Computed values

Calculations on monoclinic Sc4MgTl2S8 in P2/m with r2SCAN+rVV10 yield a modulus of elasticity in shear of 38 GPa and an elastic modulus (E) of 95 GPa.
With DFT-r2SCAN, we obtain for orthorhombic AgKO2 in Cmcm a modulus of elasticity in shear of 16 GPa and an elastic modulus (E) of 43 GPa.